We ran r²SCAN on melt-quenched amorphous 37Ta2O5–35.6GeO2–27.4TiO2 (mol%) (remark: a learned potential made the glass) and found that its static relative permittivity is 16.8.
When amorphous Si86Zn14 oxide is calculated with r²SCAN (remark: a learned potential made the glass), the static relative permittivity is 4.55.
We ran r²SCAN on melt-quenched amorphous Ge40S54Te6 (remark: a learned potential made the glass) and found that its static relative permittivity is 10.9.
We ran r²SCAN on amorphous Fe66B34 (remark: a learned potential made the glass) and found that its ρ is 7.085 g/cc, its average coordination number is 12.0, its average distance between bonded atoms is 2.388 Å and its E_form is -0.0525 eV/atom.
We ran r²SCAN on melt-quenched amorphous 69.3ZrO2–23.5Al2O3–7.2Ta2O5 (mol%) (remark: a learned potential made the glass) and found that its static relative permittivity is 18.2.
When amorphous Al52Ta18Ti17Si13 oxide is calculated with r2SCAN+rVV10 (remark: a learned potential made the glass), the ρ is 4.345 g/cc, the elastic modulus is 124 GPa, the average cation coordination number is 4.86, the average distance between bonded atoms is 1.845 Å and the E_form is -3.14 eV/atom.
When melt-quenched amorphous 33.9Al2O3–31.4Y2O3–34.7HfO2 (mol%) is calculated with r²SCAN (remark: a learned potential made the glass), the static relative permittivity is 14.7.
We ran r2SCAN+rVV10 on melt-quenched amorphous Hf0.57La0.43O1.127N0.438 (remark: a learned potential made the glass) and found that its ρ is 7.986 g/cc, its elastic modulus is 109 GPa, its average cation coordination number is 6.00, its average distance between bonded atoms is 2.289 Å and its E_form is -3.13 eV/atom.
When melt-quenched amorphous 50MgO–36SiO2–14SrO (mol%) is calculated with r²SCAN (remark: a learned potential made the glass), the E_form is -2.992 eV/atom.
We ran r2SCAN+rVV10 on melt-quenched amorphous 83HfO2–17ZrO2 (mol%) (remark: a learned potential made the glass) and found that its ρ is 8.784 g/cc, its elastic modulus is 149 GPa, its average cation coordination number is 6.51, its average distance between bonded atoms is 2.108 Å and its E_form is -3.71 eV/atom.
We ran r2SCAN+rVV10 on amorphous Y37Al36Hf27 oxide (remark: a learned potential made the glass) and found that its ρ is 5.792 g/cc, its elastic modulus is 131 GPa, its average cation coordination number is 5.70, its average distance between bonded atoms is 2.103 Å and its E_form is -3.62 eV/atom.
We ran a learned potential on amorphous As17Ga6Se64.7S12.3 and found that its ρ is 3.997 g/cc, its number of atoms per unit volume is 33.45 atoms/nm³ and its average coordination number is 2.312.